First-principles data

We ran DFT-r2SCAN on monoclinic LaCF(100) (C2/m) (F-terminated, with La beneath) and found that its change in distance of the outermost F atoms from the slab midplane on relaxation is -0.43 angstrom.
We ran r²SCAN with HSE06 band edges on a Mg substitutional on Li (Mg(Li)) in half-Heusler LiAlGe (in the growth limit that most favours this defect) and found that its ΔEf(q = +1) with the Fermi energy at the VBM is 0.22 eV and its ΔEf(q = 0) with the Fermi energy at the VBM is 0.62 eV.
We ran r²SCAN+rVV10 with HSE06 band edges on a vacancy on the Zn sublattice (V(Zn)) in rhombohedral Zn₃In₂Se₆ (zinc indium selenide) (R3) and found that its ZPL (e⁻ capture at q = 0) is 1.06 eV, its reorganization energy for electron capture by the q = 0 defect is 0.95 eV, its avg. phonon energy (e⁻ capture at q = 0) is 18 meV, its lower bound on the Huang–Rhys factor S for electron capture in charge state 0 is 53.5 and its classical barrier for nonradiative electron capture in the 0 charge state is 0.00 eV.
We ran DFT-r2SCAN on the (100) surface plane of monoclinic Y₃Co₂Ge₄ (yttrium cobalt germanide) (C2/m) (Y-terminated, with Ge beneath) and found that its work function Φ is 3.11 eV.
We ran DFT-r2SCAN on a dilute Cu solute in HfTi7N8 (Fm-3m) (remark: it replaces Hf) and found that its solution enthalpy at the solid solubility limit is 2.05 eV and its solute misfit volume is -3.9 Å³ per solute atom.
When a Hg antisite on the Mg site (Hg(Mg)) in tetragonal ordered Mg₀.₅Hg₀.₅Se (P4̄m2) (in the growth limit that most favours this defect) is calculated with r²SCAN+rVV10 with HSE06 band edges, the ΔEf(q = +2) with the Fermi energy at the VBM is 0.12 eV and the ΔEf(q = 0) with the Fermi energy at the VBM is 0.06 eV.
When a F substitutional on S (F(S)) in monoclinic InSbS (C2/m) is calculated with r²SCAN+rVV10 with HSE06 band edges (remark: further charges may be stable), the zero-phonon transition energy for hole capture by the q = -1 defect is 0.86 eV and the lattice relaxation energy for hole capture by the -1 charge state is 0.75 eV.
When a dilute Ge solute in Zr2Cu (I4/mmm) is calculated with DFT-r2SCAN (remark: it replaces Cu; with a chemical potential of -0.38 eV for the replaced atom), the solution energy E_sol (elemental solute reference) is -1.35 eV.